Formula & Space group & Case & Theory & Isotropic ¹⁷O hyperfine constant A_iso [MHz] & ¹⁷O anisotropic hfi parameter (A∥ − a)/2 [MHz] & ¹⁷O NQCC [MHz] & Local spin population from Voronoi analysis [electrons] \\
\hline
quartz (SiO2) & P3_221 & Sb substituting for Si, charge 0, spin 1/2, about C1 symmetry, nucleus: O with 1 Si at 1.62 Å and 1 Sb at 1.97 Å, 1.97 Å from the atom with the most spin & DD-PBE0 on HSE06 geometries & -109 & -41.7 & -5.13 & 0.234 \\